Calculated properties

the reaction RuO(hfac)* → RuO* + hfac* on Ru(0001), hfac: hexafluoroacetylacetonate / harmonic transition-state theory on r2SCAN+rVV10//rev-vdW-DF2 (remark: the same calculation in rev-vdW-DF2 missed its lab check on barriers) / base-10 logarithm of the forward reaction rate constant in s⁻¹ at 200 °C 4.2 / base-10 logarithm of the forward reaction rate constant in s⁻¹ at 300 °C 5.7 / base-10 logarithm of the forward reaction rate constant in s⁻¹ at 400 °C 6.8 / log10(k_rev/s⁻¹) at 300 °C, per site at unit coverages 6.6
CF3C(O)CC(CF3)O* → CF2C(O)CC(CF3)O* + F* on Ir(211) / harmonic transition-state theory on r2SCAN+rVV10//rev-vdW-DF2 (remark: the same calculation in rev-vdW-DF2 missed its lab check on barriers) / base-10 logarithm of the forward reaction rate constant in s⁻¹ at 200 °C 3.7 / base-10 logarithm of the forward reaction rate constant in s⁻¹ at 300 °C 5.3 / base-10 logarithm of the forward reaction rate constant in s⁻¹ at 400 °C 6.5 / log10(k_rev/s⁻¹) at 300 °C, per site at unit coverages 0.7
dissociation step *CH2C(C)O → *CH2CO + *C on the (111) facet of Rh / harmonic transition-state theory on RPBE//rev-vdW-DF2 / base-10 logarithm of the forward reaction rate constant in s⁻¹ at 200 °C 10.1 / base-10 logarithm of the forward reaction rate constant in s⁻¹ at 300 °C 10.8 / base-10 logarithm of the forward reaction rate constant in s⁻¹ at 400 °C 11.2 / log10(k_rev/s⁻¹) at 300 °C, per site at unit coverages 7.7
reaction CNH2* → NH2* + C* on Ni/Si-terminated NiSi(010) (axes b < a < c) / harmonic transition-state theory on r2SCAN+rVV10//rev-vdW-DF2 (remark: the same calculation in rev-vdW-DF2 missed its lab check on barriers) / base-10 logarithm of the forward reaction rate constant in s⁻¹ at 200 °C 4.2 / base-10 logarithm of the forward reaction rate constant in s⁻¹ at 300 °C 5.8 / base-10 logarithm of the forward reaction rate constant in s⁻¹ at 400 °C 7.0 / log10(k_rev/s⁻¹) at 300 °C, per site at unit coverages 1.5
H–O bond cleavage in adsorbed OH on Mo(321), leaving H* and O* / harmonic transition-state theory on RPBE//rev-vdW-DF2 / base-10 logarithm of the forward reaction rate constant in s⁻¹ at 200 °C 3.6 / base-10 logarithm of the forward reaction rate constant in s⁻¹ at 300 °C 5.2 / base-10 logarithm of the forward reaction rate constant in s⁻¹ at 400 °C 6.3 / log10(k_rev/s⁻¹) at 300 °C, per site at unit coverages -1.2
hydrogen atom transfer from adsorbed BHN(C(CH3)(NCH(CH3)2))(CH(CH3)2) to the Cu(111) surface leaving adsorbed BN(C(CH3)(NCH(CH3)2))(CH(CH3)2) / harmonic transition-state theory on r2SCAN+rVV10//rev-vdW-DF2 (remark: the same calculation in rev-vdW-DF2 missed its lab check on barriers) / base-10 logarithm of the forward reaction rate constant in s⁻¹ at 200 °C 11.1 / base-10 logarithm of the forward reaction rate constant in s⁻¹ at 300 °C 11.5 / base-10 logarithm of the forward reaction rate constant in s⁻¹ at 400 °C 11.8 / log10(k_rev/s⁻¹) at 300 °C, per site at unit coverages 9.6
the reaction HMe-amd* → Me-amd* + H* on Al-terminated θ-CuAl2(001), HMe-amd: N,N'-dimethylacetamidine, Me-amd: N,N'-dimethylacetamidinate / harmonic transition-state theory on optB88-vdW//rev-vdW-DF2 (remark: the same calculation in rev-vdW-DF2 missed its lab check on barriers) / base-10 logarithm of the forward reaction rate constant in s⁻¹ at 200 °C 4.1 / base-10 logarithm of the forward reaction rate constant in s⁻¹ at 300 °C 5.9 / base-10 logarithm of the forward reaction rate constant in s⁻¹ at 400 °C 7.1 / log10(k_rev/s⁻¹) at 300 °C, per site at unit coverages 1.5 / log10 of the reaction probability per incident gas molecule at 300 °C 0.0
loss of one Br atom from adsorbed MoO2Br2 to the surface, forming MoO2Br* and Br*, on Si-terminated MoSi2(112) in the tetragonal phase / harmonic transition-state theory on rev-vdW-DF2 (remark: this method missed its lab check on barriers) / base-10 logarithm of the forward reaction rate constant in s⁻¹ at 200 °C 11.5 / base-10 logarithm of the forward reaction rate constant in s⁻¹ at 300 °C 11.7 / base-10 logarithm of the forward reaction rate constant in s⁻¹ at 400 °C 11.8 / log10 of the reaction probability per incident gas molecule at 300 °C 0.0
reaction N2* → 2 N* on Co/Si-terminated CoSi(100) precovered with 15.4 Si per nm², 1.17 nm² cell / harmonic transition-state theory on rev-vdW-DF2 (remark: this method missed its lab check on clean surfaces' barriers; the surface itself rearranges) / base-10 logarithm of the forward reaction rate constant in s⁻¹ at 200 °C 1.3 / base-10 logarithm of the forward reaction rate constant in s⁻¹ at 300 °C 2.6 / base-10 logarithm of the forward reaction rate constant in s⁻¹ at 400 °C 3.5 / log10(k_rev/s⁻¹) at 300 °C, per site at unit coverages -16.1 / log10 of the reaction probability per incident gas molecule at 300 °C -9.5